Simulation summary

formula & space group & system & theory & remark & result \\
\hline
β-Si3N4 & P63/m & interstitial O, net spin 0 μB at charge 0 and 1 μB at charge -1 & DD-r2SCAN & a lower electronic state was found; one charge is never the lowest (negative U); the carrier changes its orbital on the way; from an extrapolated curve; such barriers missed their lab check, and real ones can be far lower & classical electron capture barrier at charge 0 from the configuration coordinate diagram 0.00 eV \\
ordered Hf₀.₅Zr₀.₅O₂ & #7 & Cu incorporated on the Hf sublattice (CuHf), net spin 3 μB at charge 0 and 2 μB at charge -1 & DD-r2SCAN & the same atoms are lower as another defect; the spin is unsure; the host also self-traps holes; from an extrapolated curve; such barriers missed their lab check, and real ones can be far lower & classical barrier for hole capture at charge state -1 (configuration-coordinate diagram) 0.02 eV \\
monoclinic HfO₂ & - & S incorporated on the O sublattice (SO), on the O site with 3 Hf neighbours at a mean 2.08 Å, net spin 0 μB at charge +8 and 1 μB at charge +7 & DD-r2SCAN & it has rearranged away from the named sites; the same atoms are lower as another defect; one charge is never the lowest (negative U); an unsure charge correction; the carrier changes its orbital on the way; one vibration describes it poorly; the host also self-traps holes; such barriers missed their lab check, and real ones can be far lower & classical barrier for hole capture at charge state +7 (configuration-coordinate diagram) 0.30 eV; ΔE_b for h⁺ capture (Marcus), initial charge state +7 0.12 eV \\
α-Al₂O₃ & - & Ru interstitial defect (Ruᵢ), net spin 2 μB at charge +4 and 1 μB at charge +3 & DFT-r2SCAN & the same atoms are lower as another defect; it has rearranged away from the named sites; an unsure charge correction; such barriers missed their lab check, and real ones can be far lower & classical barrier for hole capture at charge state +3 (configuration-coordinate diagram) 0.07 eV; ΔE_b for h⁺ capture (Marcus), initial charge state +3 0.07 eV \\
wurtzite GaN & - & Sb incorporated on the N sublattice (SbN), net spin 1 μB at charge +3 and 2 μB at charge +2 & DFT-HSE06 & the spin is unsure; a lower electronic state was found; one vibration describes it poorly; such barriers missed their lab check, and real ones can be far lower & classical barrier for hole capture at charge state +2 (configuration-coordinate diagram) 0.29 eV \\
diamond cubic Si & - & Ge interstitial defect (Geᵢ), net spin 0 μB at charge +2 and 1 μB at charge +1 & DFT-r2SCAN & one charge is never the lowest (negative U); from an extrapolated curve; such barriers missed their lab check, and real ones can be far lower & classical electron capture barrier at charge +2 from the configuration coordinate diagram 0.07 eV; Marcus barrier for electron capture in charge state +2 0.02 eV; ΔE_b for h⁺ capture (Marcus), initial charge state +1 0.28 eV \\
low quartz (SiO₂) & - & Os incorporated on the Si sublattice (OsSi), net spin 2 μB at charge 0 and 3 μB at charge -1, in a metastable form at charge 0 & DFT-HSE06 & a lower electronic state was found; the carrier changes its orbital on the way; from an extrapolated curve; such barriers missed their lab check, and real ones can be far lower & classical barrier for hole capture at charge state -1 (configuration-coordinate diagram) 1.84 eV \\
InGaZnO₄ & #10 & Os incorporated on the Ga sublattice (OsGa), with its cations ordered, net spin 2 μB at charge +3 and 1 μB at charge +2 & HISS & the carrier changes its orbital on the way; from an extrapolated curve; such barriers missed their lab check, and real ones can be far lower & classical electron capture barrier at charge +3 from the configuration coordinate diagram 0.61 eV \\